Computed values

formula, symmetry, method, result
Ga5AlN5As, P3, LDA, median energy of the optical transitions 5.920 eV
Ga4TeSeS2, Cm, HSE06+D3(BJ), median energy of the optical transitions 5.636 eV
Ga4C3, C2/m, HSE06, median energy of the optical transitions 5.774 eV
PbTi3O7, P21/m, evGW0@PBEsol, median energy of the optical transitions 8.810 eV
ZrAuIn, F-43m, r²SCANh, median energy of the optical transitions 2.818 eV
Na2ZrTeO6, R-3, PBEsol, median energy of the optical transitions 8.193 eV
Se4TeO, C2, M06-2X, median energy of the optical transitions 6.238 eV
LuSc3In2F14, Imm2, HSE06, median energy of the optical transitions 10.24 eV
Cd2Nb2O7, C2/m, PBEsol, median energy of the optical transitions 7.338 eV
MgSO4, F-43m, r2SCAN, median energy of the optical transitions 13.86 eV
rutile GeO2, P42/mnm, MGGAC, median energy of the optical transitions 12.15 eV
KNa3H4S4, P1, HSE06, median energy of the optical transitions 8.730 eV
Li3PSe4, I-42m, r²SCAN+D4, median energy of the optical transitions 6.617 eV
Yb6O6SeS2, P-31m, HSE06, median energy of the optical transitions 8.935 eV; energy of mixing from Yb2O2Se and Yb2O2S in the P-3m1 structure 5.013 meV/atom
GeSeTe, I212121, GW (G₀W₀@r²SCAN), median energy of the optical transitions 4.543 eV
Ba3SiS2O3, R3m, PBEsol, median energy of the optical transitions 6.891 eV
IrAsTe, P213, AM05, median energy of the optical transitions 3.410 eV
BaGeN2, I-42d, HSE06, median energy of the optical transitions 8.137 eV
SrCaMg4Al4N8, P1, v2-sregTM, median energy of the optical transitions 6.910 eV
Sc2VAsO8, I-4m2, r2SCAN, median energy of the optical transitions 7.419 eV
TeSO4, Ima2, HSE06, median energy of the optical transitions 8.213 eV
Zn2SnGeN4, Pmn21, PBEsol, median energy of the optical transitions 6.035 eV
BiInO3, Pna21, r²SCAN-L, median energy of the optical transitions 6.013 eV
B8C4Se3S, C2, HSE06, median energy of the optical transitions 8.141 eV; energy of mixing from B2CS and B2CSe in the I-42d structure 11.35 meV/atom